| Crystal | Symmetry | System | Functional | Remark | Result |
|---|---|---|---|---|---|
| columbite TiO2 | - | +2.4% biaxial strain in the (010) plane | PET-OMat-S (machine-learned potential) | - | energy relative to the unstrained cell 13.65 meV/atom; mean in-plane stress, positive in tension 8.598 GPa |
| zinc-blende ZnO | - | -2% biaxial strain in the (111) plane | PET-MAD-S 1.6 (machine-learned potential) | - | energy relative to the unstrained cell 7.648 meV/atom; mean in-plane stress, positive in tension -5.107 GPa |
| Ba3ZrTi2O9 | P4mm | -1.2% uniaxial strain along [100] | rigid-ion Morse (force field) | doubtful | energy relative to the unstrained cell 1.402 meV/atom; uniaxial stress, positive in tension -2.833 GPa |
| W5Mo2 | C2/m, No. 12 | -2.4% biaxial strain in the (010) plane | MACE-MPA-0 (machine-learned potential) | - | energy relative to the unstrained cell 34.90 meV/atom; mean in-plane stress, positive in tension -15.47 GPa |
| MgHfTiO5 | Amm2 | -3% biaxial strain in the (100) plane, other dimensions held | DFT-PBEsol | - | energy relative to the unstrained cell 31.46 meV/atom; mean in-plane stress, positive in tension -14.73 GPa |
| ScTaO4 | I-4m2, No. 119 | +3% uniaxial strain along [100], other dimensions held | PET-OMat-S (machine-learned potential) | - | energy relative to the unstrained cell 12.74 meV/atom; uniaxial stress, positive in tension 9.719 GPa |
| Li2NiMn3O8 | R-3m, No. 166 | -1% biaxial strain in the (0001) plane | LDA+U | not the ground state; doubtful: it includes the strain energy of another functional's geometry | energy relative to the unstrained cell -3.577 meV/atom |
| CoNiSi4 | P4/mmm, No. 123 | +2% biaxial strain in the (001) plane | PET-MAD-S 1.6 (machine-learned potential) | - | energy relative to the unstrained cell 7.258 meV/atom; mean in-plane stress, positive in tension 4.576 GPa |